Computed values

Q: What does r2SCAN+rVV10 give for hexagonal yttrium rhodium telluride Y₆RhTe₂ (No. 189)?
A: The mean Bader basin volume (Y) is 20.5 Å³, the mean Bader basin volume (Rh) is 36.2 Å³ and the mean Bader basin volume (Te) is 39.4 Å³.

Task: estimate the DFT-r2SCAN result for tetragonal scandium tin oxide Sc₃SnO (No. 127).
Answer: mean Bader basin volume (Sc) 12.5 Å³, mean Bader basin volume (Sn) 38.4 Å³ and mean Bader basin volume (O) 12.6 Å³

Task: estimate the DFT-r2SCAN result for tetragonal Ge₃Pt₄SiSr₂ (No. 115).
Answer: mean Bader basin volume (Sr) 17.4 Å³, mean Bader basin volume (Pt) 24.0 Å³, mean Bader basin volume (Ge) 16.2 Å³ and mean Bader basin volume (Si) 14.1 Å³

Task: estimate the r2SCAN+U result for orthorhombic BFeO₄Pb (No. 62).
Answer: mean Bader basin volume (Pb) 24.4 Å³, mean Bader basin volume (Fe) 7.6 Å³, mean Bader basin volume (B) 1.7 Å³ and mean Bader basin volume (O) 13.8 Å³

Task: estimate the DFT-r2SCAN result for CaLaRu2Si2 (P4mm).
Answer: mean Bader basin volume (Ca) 15.1 Å³, mean Bader basin volume (La) 26.0 Å³, mean Bader basin volume (Ru) 19.7 Å³ and mean Bader basin volume (Si) 22.0 Å³

Task: estimate the r2SCAN+rVV10 result for monoclinic C₁₀H₁₆Cl₄CoN₆O₂ (No. 15).
Answer: mean Bader basin volume (Co) 12.2 Å³, mean Bader basin volume (C) 8.0 Å³, mean Bader basin volume (O) 17.5 Å³, mean Bader basin volume (N) 13.3 Å³, mean Bader basin volume (H) 4.6 Å³ and mean Bader basin volume (Cl) 31.3 Å³

Task: estimate the DFT-r2SCAN result for tetragonal intermetallic HfCu₂Ga₂ (No. 139).
Answer: mean Bader basin volume (Hf) 15.5 Å³, mean Bader basin volume (Cu) 13.8 Å³ and mean Bader basin volume (Ga) 16.3 Å³

Task: estimate the DFT-r2SCAN result for orthorhombic intermetallic SrAu₁₀In (No. 47).
Answer: mean Bader basin volume (Sr) 18.8 Å³, mean Bader basin volume (Au) 21.0 Å³ and mean Bader basin volume (In) 23.1 Å³

Q: What does r2SCAN+rVV10 give for orthorhombic BrCdCl₃K₂ (No. 71)?
A: The mean Bader basin volume (K) is 23.5 Å³, the mean Bader basin volume (Cd) is 15.3 Å³, the mean Bader basin volume (Br) is 34.9 Å³ and the mean Bader basin volume (Cl) is 36.7 Å³.

Q: What does DFT-r2SCAN give for Cs3Ag2AcF9 (P-3m1)?
A: The mean Bader basin volume (Cs) is 34.8 Å³, the mean Bader basin volume (Ag) is 16.5 Å³, the mean Bader basin volume (Ac) is 22.0 Å³ and the mean Bader basin volume (F) is 16.3 Å³.

Q: What does DFT-r2SCAN give for AuCu3-type Pd₃Yb?
A: The mean Bader basin volume (Yb) is 13.3 Å³ and the mean Bader basin volume (Pd) is 18.1 Å³.

Task: estimate the r2SCAN+rVV10 result for orthorhombic strontium silver scandium telluride SrAgScTe₃ (No. 62).
Answer: mean Bader basin volume (Ag) 20.8 Å³, mean Bader basin volume (Sr) 20.2 Å³, mean Bader basin volume (Sc) 11.9 Å³ and mean Bader basin volume (Te) 40.4 Å³

Q: What does DFT-r2SCAN give for monoclinic strontium calcium fluoride SrCa₂F₇ (No. 12)?
A: The mean Bader basin volume (Sr) is 15.8 Å³, the mean Bader basin volume (Ca) is 11.7 Å³ and the mean Bader basin volume (F) is 15.1 Å³.

Q: What does r2SCAN+rVV10 give for monoclinic Mn₂SbSe₆Tl₂ (No. 12)?
A: The mean Bader basin volume (Tl) is 29.2 Å³, the mean Bader basin volume (Mn) is 11.2 Å³, the mean Bader basin volume (Sb) is 20.2 Å³ and the mean Bader basin volume (Se) is 29.7 Å³.

Task: estimate the DFT-r2SCAN result for orthorhombic intermetallic Y₃Rh₃Ga (No. 63).
Answer: mean Bader basin volume (Y) 15.9 Å³, mean Bader basin volume (Rh) 25.7 Å³ and mean Bader basin volume (Ga) 17.8 Å³

Task: estimate the DFT-r2SCAN result for HgZn2NpO6 (P-1).
Answer: mean Bader basin volume (Hg) 23.1 Å³, mean Bader basin volume (Zn) 10.9 Å³, mean Bader basin volume (Np) 14.2 Å³ and mean Bader basin volume (O) 14.4 Å³

Q: What does DFT-r2SCAN give for orthorhombic intermetallic Ag₆Zn₅Ga (No. 65)?
A: The mean Bader basin volume (Ag) is 17.8 Å³, the mean Bader basin volume (Zn) is 13.2 Å³ and the mean Bader basin volume (Ga) is 14.9 Å³.

Task: estimate the DFT-r2SCAN result for tetragonal intermetallic BaMg₂PtGa (No. 107).
Answer: mean Bader basin volume (Ba) 27.2 Å³, mean Bader basin volume (Mg) 8.5 Å³, mean Bader basin volume (Pt) 41.2 Å³ and mean Bader basin volume (Ga) 36.2 Å³

Q: What does DFT-r2SCAN give for orthorhombic intermetallic Cu₈AgAl₄ (No. 25)?
A: The mean Bader basin volume (Cu) is 14.8 Å³, the mean Bader basin volume (Ag) is 20.5 Å³ and the mean Bader basin volume (Al) is 8.3 Å³.

Q: What does DFT-r2SCAN give for trigonal lead protactinium tungsten oxide PbPaWO₆ (No. 163)?
A: The mean Bader basin volume (Pb) is 22.6 Å³, the mean Bader basin volume (Pa) is 16.7 Å³, the mean Bader basin volume (W) is 9.9 Å³ and the mean Bader basin volume (O) is 15.3 Å³.

Task: estimate the r2SCAN+rVV10 result for monoclinic AgFO₂ (No. 4).
Answer: mean Bader basin volume (Ag) 16.2 Å³, mean Bader basin volume (O) 11.7 Å³ and mean Bader basin volume (F) 14.0 Å³

Task: estimate the DFT-r2SCAN result for rhombohedral intermetallic Hf₃NbFe₈ (No. 160).
Answer: mean Bader basin volume (Hf) 14.1 Å³, mean Bader basin volume (Nb) 15.9 Å³ and mean Bader basin volume (Fe) 14.1 Å³

Q: What does r2SCAN+rVV10 give for monoclinic C₁₈H₁₈O₅ (No. 5)?
A: The mean Bader basin volume (C) is 9.4 Å³, the mean Bader basin volume (H) is 6.3 Å³ and the mean Bader basin volume (O) is 15.3 Å³.

Q: What does DFT-r2SCAN give for Cu3MoS4 (P-43m)?
A: The mean Bader basin volume (Cu) is 13.7 Å³, the mean Bader basin volume (Mo) is 13.6 Å³ and the mean Bader basin volume (S) is 26.8 Å³.

Task: estimate the r2SCAN+rVV10 result for monoclinic C₆H₈N₂O₃S (No. 14).
Answer: mean Bader basin volume (C) 10.1 Å³, mean Bader basin volume (H) 4.0 Å³, mean Bader basin volume (O) 17.4 Å³, mean Bader basin volume (N) 14.6 Å³ and mean Bader basin volume (S) 5.1 Å³

Task: estimate the DFT-r2SCAN result for orthorhombic scandium palladium germanide Sc₂Pd₅Ge (No. 55).
Answer: mean Bader basin volume (Sc) 9.9 Å³, mean Bader basin volume (Pd) 18.3 Å³ and mean Bader basin volume (Ge) 15.6 Å³

Task: estimate the DFT-r2SCAN result for Y2AlSi3 (Fmmm).
Answer: mean Bader basin volume (Y) 16.0 Å³, mean Bader basin volume (Al) 11.9 Å³ and mean Bader basin volume (Si) 24.6 Å³

Q: What does DFT-r2SCAN give for monoclinic titanium tungsten carbide Ti₂W₂C₃ (No. 12)?
A: The mean Bader basin volume (Ti) is 8.3 Å³, the mean Bader basin volume (W) is 15.0 Å³ and the mean Bader basin volume (C) is 10.7 Å³.

Task: estimate the DFT-r2SCAN result for AuZr6N4 (Cmcm).
Answer: mean Bader basin volume (Au) 28.1 Å³, mean Bader basin volume (Zr) 13.4 Å³ and mean Bader basin volume (N) 13.0 Å³

Task: estimate the DFT-r2SCAN result for orthorhombic intermetallic IrZn₃ (No. 59).
Answer: mean Bader basin volume (Ir) 20.1 Å³ and mean Bader basin volume (Zn) 11.5 Å³

Q: What does r2SCAN+rVV10 give for hexagonal potassium phosphide (K₃P) (No. 194)?
A: The mean Bader basin volume (K) is 26.0 Å³ and the mean Bader basin volume (P) is 59.1 Å³.

Task: estimate the DFT-r2SCAN result for rhombohedral intermetallic SrNiPd₂In₄ (No. 166).
Answer: mean Bader basin volume (Sr) 22.0 Å³, mean Bader basin volume (Ni) 14.3 Å³, mean Bader basin volume (Pd) 22.6 Å³ and mean Bader basin volume (In) 23.2 Å³